Q: What does MACE-MPA-0+D3(BJ) (machine-learned potential) give for Cu2InGaS4 in I-4 (-1% biaxial strain in the (001) plane)?
A: The energy relative to the unstrained cell is 0.873 meV/atom and the mean in-plane stress, positive in tension is -0.710 GPa.

Task: estimate the GFN1-xTB (tight binding) result for GaAl2As3 in I-4m2 (ε_biax = +2% in the (110) plane) (remark: without LO-TO splitting).
Answer: top optical phonon 347 cm⁻¹

Task: estimate the DFT-PBEsol result for Co8MoNbTa2 in P3m1 (uniaxial strain ∥ [0001]: +0.8%).
Answer: density of states within about 0.4 eV of the Fermi level 1.516 states/eV per atom, spin polarisation near the Fermi level -10.67 % and largest spin moment on one atom 1.007 μB

Task: estimate the DFT-PBE result for TaScP2Cl2 in R-3m.
Answer: energy of formation -0.48 eV per atom

Task: estimate the DFT-HSE06 result for In2Sn3O6 in I4/mmm.
Answer: calculated smallest direct gap 0.902 eV

Task: estimate the revPBE result for Ni7CoSi4 in P-3m1.
Answer: density of states within about 0.4 eV of the Fermi level 0.605 states/eV per atom

Task: estimate the DFT (LDA) result for Cs3Sb in Fm-3m (pressurized to 2 GPa) (remark: without LO-TO splitting).
Answer: top optical phonon 97 cm⁻¹

Q: What does r²SCAN+D3(BJ) give for In3Ga2AlSb6 in Cm?
A: The energy of formation is -0.19 eV per atom.